Simulation summary

Compound	Symmetry	Method	Result
hexagonal MgTaAs2	P63/mmc	DFT (r2SCAN)	magnetic moment per atom 0.00 μ_B/atom
cubic BaCuP	P213	hybrid DFT (HSE06)	calculated band gap 1.50 eV